1. AlB2(10-11) surface [P6/mmm, hexagonal], film thickness 18.3 Å: r2SCAN+D3(BJ)-ATM surface energy 1.74 J/m2
2. Al2Zn2Au5(001) surface [C2/m, monoclinic], film thickness 20.7 Å: HSE06 hybrid DFT (remark: doubtful: it includes the strain energy of another functional's geometry) surface energy 0.71 J/m2
3. Al3Ga2P5(11-20) surface [R3m, rhombohedral], film thickness 7.7 Å: HSE06 hybrid DFT surface energy 0.93 J/m2
4. Zn8Ir(100) surface [I4/mmm, tetragonal], film thickness 12.2 Å: HSE06 hybrid DFT (remark: doubtful: it includes the strain energy of another functional's geometry) surface energy 0.91 J/m2